Calculations on β-quartz GeO2 in P6222 with r²SCAN (remark: doubtful) yield a hole effective mass (harmonic mean over directions) of 3.528 m₀. With PBE, we obtain for Tl$_3$Ge in P6$_3$/mmc, no. 194 (fixed Tl$_3$Pb cell) a calculated band gap of 0.00 eV. With PBE, we obtain for ordered Sc$_{0.75}$Ga$_{0.25}$N in Pm$\bar{3}$m, no. 221 a theoretical density of 4.845 g/cm³, a mean nearest-neighbor separation of 2.235 Å, a unit cell dimension a of 4.470 Å and a mean bond length between the Ga site and its 6 nearest neighbours of 2.235 Å. Calculations on MoSi2-type Cr$_2$Al (+2% [110] uniaxial strain) with SCAN yield a density of states within about 0.2 eV of the Fermi energy of 0.778 states/eV per atom and an average v$_F$ of 3.008 10⁵ m/s. With PBE0@PBE, we obtain for ordered In$_{0.5}$Al$_{0.5}$P$_{0.5}$As$_{0.5}$ in P3m1, no. 156 (biaxial ε$_∥$ = -0.5%, (0001) plane) a calculated band gap of 2.64 eV. With PET-OMAD-S (machine-learned potential), we obtain for ordered Nb$_{0.25}$Ta$_{0.75}$ in P2/m, no. 10 a ΔH$_f$ of 0.00 eV per atom. With vdW-DF-cx, we obtain for B2 TiCu in Pm$\bar{3}$m, no. 221 (remark: doubtful) a density of states within about 0.2 eV of the Fermi energy of 0.870 states/eV per atom and a spin polarization around the Fermi energy of -6.93 %. Calculations on InAl$_4$GaN$_6$ in P3m1, no. 156 with PBEsol yield a ΔH$_f$ of -1.05 eV per atom. With PBEsol, we obtain for Zr$_2$CoCu in Pm, no. 6 (-0.75% [001] uniaxial strain) an average volume per atom of 16.4 Å3/atom. With PBEsol, we obtain for Cu$_2$SiO$_3$ in Cmc2$_1$, no. 36 an electron effective mass m* of 0.72 m₀. With r²SCAN, we obtain for SrMn$_3$Sn$_4$O$_{12}$ in Im$\bar{3}$, no. 204 a highest spin magnetic moment among all atomic sites of 4.540 μ_B. With r²SCAN, we obtain for LiInC$_{12}$ in P6/mmm, no. 191 an average volume per atom of 11.7 Å3/atom.